Computed values

DyAu₂Al₂ [P4/nmm, No. 129] by isotropic Eliashberg theory in r²SCAN -> isotropic Eliashberg Tc 0.5 K
YAu₃ [Pmmn, No. 59] by r2SCAN meta-GGA -> flat-surface solar absorptance 36 %, −ε1/ε2 at 633 nm 0.58, optical reflectance for 633 nm light 65 %, light transmittance τv of a layer of thickness 10 nm under daylight illumination 34 %
Al₃PS₃ [Pm, No. 6] by HSE06 hybrid DFT -> calculated direct gap Eg^dir 2.85 eV
Ca₂BiVO₆ [Cmc2₁, No. 36] by r2SCAN meta-GGA -> density 4.93 g cm⁻³, crystal binding energy relative to isolated atoms 5.50 eV atom⁻¹
NbTeI [R3m] by r²SCAN+rVV10 -> density 6.59 g cm⁻³, E_compound − E_competing phases 10 meV/atom, crystal binding energy relative to isolated atoms 4.19 eV atom⁻¹
ThVB₄ [Pbam, No. 55] by HSE06 hybrid DFT -> calculated bandgap energy 0.0 eV
c-sodium thiophosphate by DD-RSH-CAM -> calculated Eg^dir − Eg (DD-RSH-CAM) 0.00 eV
AgPb₂SeI₃ [P3m1, No. 156] by PBE0 -> volume per atom 38 Å3/atom